DFT results

1. Y2IrPdIn4 (space group Amm2, no. 38): r²SCAN bulk modulus B0 97 GPa